Computed values

When lithium iron(III) diphosphate (LiFeP2O7) (P-1, No. 2) is calculated with DFT-r2SCAN, the rigidity modulus is 42 GPa and the modulus of elasticity in tension is 105 GPa.
When Li3CoPt4 (I4/mmm, No. 139) is calculated with DFT-r2SCAN, the rigidity modulus is 59 GPa and the modulus of elasticity in tension is 155 GPa.
We ran DFT-r2SCAN on Nb2Se3 (P21/m, No. 11) and found that its rigidity modulus is 44 GPa and its modulus of elasticity in tension is 109 GPa.
When NiCoV2O7 (Cc) is calculated with r²SCAN+U, the rigidity modulus is 32 GPa and the modulus of elasticity in tension is 86 GPa.
When La2GeS (R-3m, No. 166) is calculated with r²SCAN+rVV10, the rigidity modulus is 37 GPa and the modulus of elasticity in tension is 93 GPa.
We ran DFT-r2SCAN on LiMn2Ga (Fm-3m, No. 225) and found that its rigidity modulus is 55 GPa and its modulus of elasticity in tension is 130 GPa.
When TaReIr (I41/amd) is calculated with DFT-r2SCAN, the rigidity modulus is 133 GPa and the modulus of elasticity in tension is 351 GPa.
We ran DFT-r2SCAN on orthorhombic-I ZrO2 (Pbca) and found that its rigidity modulus is 112 GPa and its modulus of elasticity in tension is 288 GPa. Experimentally, ZrO2 (monoclinic, P21/c) has a shear modulus of 96 GPa (polycrystal, 298 K). Experimentally, ZrO2 (phase not stated) has a Young's modulus of 190 GPa (298 K).
We ran r²SCAN+rVV10 on Pd2SnS12 (P-1, No. 2) and found that its rigidity modulus is 14 GPa and its modulus of elasticity in tension is 36 GPa.
We ran r²SCAN+rVV10 on arsenic (As) (R-3m, No. 166) and found that its rigidity modulus is 16 GPa and its modulus of elasticity in tension is 41 GPa. In the lab, As (α-As, R-3m) shows a Young's modulus of 22 GPa.
We ran r²SCAN+U on NiSeO3 (Pnma) and found that its rigidity modulus is 65 GPa and its modulus of elasticity in tension is 165 GPa.
We ran DFT-r2SCAN on Hf2Ni9Ge (P4/mmm) and found that its rigidity modulus is 97 GPa and its modulus of elasticity in tension is 250 GPa.